{"formula": "Ba2CoZnO2S2", "sg": "#156", "xc": "CHGNet 0.3.0 (machine-learned potential)", "volume [A^3/atom]": 21.8}